Calculated properties

## ScAu2 (space group I4/mmm), (100) surface, 7.0 Å film
r2SCAN meta-GGA results
workfunction: 3.81 eV

## NbSe₂, isolated sheet
DFT (PBE) results
workfunction: 5.52 eV

## (112̄0) ordered Ta₀.₅Nb₀.₅C surface (space group P6̄m2), d_slab = 7.6 Å
r2SCAN meta-GGA results
workfunction: 3.80 eV

## (001) TiN surface, d_slab = 14.7 Å
r2SCAN meta-GGA results
workfunction: 2.72 eV
experimental value: TiN (Fm-3m): work function = 4.6 eV